Task: estimate the r²SCAN shifted to the HSE06 gap + spin-orbit coupling result for LuBiSe3 (R3m).
Answer: long-wavelength index of refraction 3.49, electronic part of the relative permittivity (ε_el) 12.2, real part of the complex refractive index at 589 nm 3.77, birefringence Δn at long wavelengths 0.279, optical birefringence at 589 nm 0.058 and direct absorption edge (α = 1 μm⁻¹) 0.74 eV

Q: What does r2SCAN give for Ag3SiS4 (I-42m)?
A: The unscreened plasma frequency is 2.00 eV, the v_F,rms is 1.83 ×10⁵ m/s, the ρλ is 23.8 ×10⁻¹⁶ Ω m², the ω_p,min is 1.54 eV, the ω_p,max is 2.19 eV and the ρλ along the most favorable axis is 20.3 ×10⁻¹⁶ Ω m².

Task: estimate the r²SCAN+rVV10 result for CsCu3S2 (P-3m1).
Answer: valence-band separation E_v1 − E_v2 0.00 eV

Q: What does r2SCAN give for LaAgAu (Pmma)?
A: The heat of formation is -0.61 eV per atom.